{"compound": "(010) ordered Mg0.5Zn0.5Se0.75Te0.25 surface", "space_group": "Cm, no. 8", "system": "thickness t = 6.3 Å", "method": "DFT (LDA)", "ionization energy [eV]": 5.9}
{"compound": "(11-20) SrHgO2 surface", "space_group": "R-3m, no. 166", "system": "thickness t = 11.5 Å", "method": "BLYP", "ionization energy [eV]": 4.2}
{"compound": "(101) CsAlTe2 surface", "space_group": "I4/mcm, no. 140", "system": "thickness t = 13.9 Å", "method": "DFT-PBEsol", "ionization energy [eV]": 4.6}
{"compound": "Al4PAsSb2", "space_group": "P3m1", "system": "(11-20) surface, 4.1 Å film", "method": "DFT-PBEsol", "ionization energy [eV]": 5.5}
{"compound": "(010) ordered In0.5Ga0.5P surface", "space_group": "Cm, no. 8", "system": "thickness t = 6.0 Å", "method": "DFT-r2SCAN", "ionization energy [eV]": 5.5}
{"compound": "ZnTe", "space_group": "P6422", "system": "(11-20) surface, 5.0 Å film", "measured": "ZnTe (F-43m): ionisation energy = 5.79 eV", "method": "DFT-PBEsol", "ionization energy [eV]": 4.8}
{"compound": "Sr3Pd2As3", "space_group": "Cmcm", "system": "(110) surface, 8.1 Å film", "method": "DFT-HSE06", "ionization energy [eV]": 3.3}
{"compound": "(100) ScInCrF6 surface", "space_group": "C2, no. 5", "system": "thickness t = 8.7 Å", "method": "DFT-r2SCAN", "ionization energy [eV]": 5.2}
{"compound": "(100) K3F2Br surface", "space_group": "Immm, no. 71", "system": "thickness t = 8.5 Å", "method": "DFT-HSE06", "ionization energy [eV]": 5.9}
{"compound": "(100) SnSe3 surface", "space_group": "P2_1/m, no. 11", "system": "thickness t = 5.6 Å", "method": "DFT (LDA)", "ionization energy [eV]": 5.1}
{"compound": "(010) Zr2TiGeO8 surface", "space_group": "Imm2, no. 44", "system": "thickness t = 9.9 Å", "method": "DFT-PBEsol", "ionization energy [eV]": 7.2}
{"compound": "tungsten(IV) selenide", "system": "2D sheet", "method": "DFT-PBEsol", "ionization energy [eV]": 5.1}
{"compound": "(010) Li2Ba2ZrS5 surface", "space_group": "C2/m, no. 12", "system": "thickness t = 6.0 Å", "method": "mTASK", "ionization energy [eV]": 4.4}
{"compound": "Rb2MgCl2I2", "space_group": "I4/mmm", "system": "(100) surface, 10.2 Å film", "method": "mBEEF", "ionization energy [eV]": 5.9}
{"compound": "K2PtCl6-type potassium hexachlorotitanate(IV)", "system": "(111) slab, thickness t = 16.9 Å", "method": "HISS", "ionization energy [eV]": 8.3}
{"compound": "Tl2HSBr", "system": "film with its surfaces parallel to the (100) planes, thickness t ≈ 12 Å (ordered-cell indices), K substitution at the outermost Tl sites", "method": "DFT-r2SCAN", "ionization energy [eV]": 4.9}
{"compound": "ordered Hf0.5Ti0.5PtSe4", "system": "Nb dopant on a Pt site (Nb_Pt) (site 1 of 2) in a sheet, 1-in-4 replacement", "method": "AM05", "ionization energy [eV]": 4.9}
{"compound": "(001) ScCuSe2 surface", "space_group": "C2/m, no. 12", "system": "thickness t = 11.7 Å", "method": "DFT-HSE06", "ionization energy [eV]": 5.3}
{"compound": "ordered W0.4Mo0.6SSe", "space_group": "Cm, no. 8", "system": "2D sheet, layer number N = 1", "method": "HSE06+D3(BJ)", "remark": "doubtful", "ionization energy [eV]": 6.0}
{"compound": "(11-20) α-gallium sesquioxide surface", "space_group": "R-3c, no. 167", "system": "thickness t = 10.0 Å", "method": "DFT-PBEsol", "ionization energy [eV]": 7.2}
{"compound": "(110) AgBi3O4Br2 surface", "space_group": "Amm2, no. 38", "system": "thickness t = 3.9 Å", "method": "HSE12", "ionization energy [eV]": 7.1}
{"compound": "Ba2TiSe4", "space_group": "I4/mmm", "system": "(100) surface, 7.4 Å film", "method": "DFT-PBEsol", "remark": "doubtful: the cell's symmetry or starting geometry may have kept it from a lower structure", "ionization energy [eV]": 4.2}
{"compound": "(010) diyttrium trisulfide surface", "space_group": "Pnma, no. 62", "system": "thickness t = 7.7 Å", "method": "TASK", "ionization energy [eV]": 6.1}
{"compound": "(010) α-osmium tetraphosphide surface", "system": "thickness t = 18.7 Å", "method": "DFT-HSE06", "ionization energy [eV]": 5.8}